{"formula": "Ca2Ga6Al", "sg": "P-3m1", "xc": "r2SCAN meta-GGA", "bare intraband plasma frequency ħω_p [eV]": 5.17, "unscreened plasma energy (minimum over polarisation directions) [eV]": 3.33, "lowest plasmon excitation energy [eV]": 13.49, "Q_LSP (−ε′/ε″) at 633 nm": 0.27, "solar absorptance of an opaque sample [%]": 30, "visible transmittance T_vis at a film thickness of 10 nm [%]": 15}